crystal	system	theory	remark	result
bare rutile TiO2(110)	ordered monolayer of the thiol C12H26S (R-SH → RS* + H*, R = dodecyl, H* on a surface anion), molecules packed at 3.49 per nm², 2 to a cell	rev-vdW-DF2	this kind of calculation missed its lab check; sensitive to the slab's thickness; such changes were mostly too negative; protons moved, so the layer isn't quite the equation's product	change in work function on coating (the step in the vacuum level, with no band bending) -1.20 eV
bare m-ZrO<sub>2</sub>(-111) surface	ordered monolayer of the thiol C6H6S (R-SH → RS* + H*, R = phenyl, H* on a surface anion), molecules packed at 2.25 per nm², 1 to a cell	optB88-vdW on rev-vdW-DF2 geometries	this kind of calculation missed its lab check; such changes were mostly too negative	change in work function on coating (the step in the vacuum level, with no band bending) -0.50 eV
bare Mo(110)	ordered monolayer of the phosphonic acid C6H7O3P (R-PO(OH)2 → RPO3* + H2, R = phenyl), 4.09 molecules per nm², 2 per cell	rev-vdW-DF2	this kind of calculation missed its lab check; such changes were mostly too negative	change in work function on coating -1.69 eV
clean Ag(111)	ordered monolayer of the thiol C2H6S (R-SH → RS* + ½ H2, R = ethyl), molecules packed at 5.56 per nm², 2 to a cell	BEEF-vdW on rev-vdW-DF2 geometries	this kind of calculation missed its lab check; without the metal adatoms that real thiolates bind; such changes were mostly too negative	change in work function on coating -0.36 eV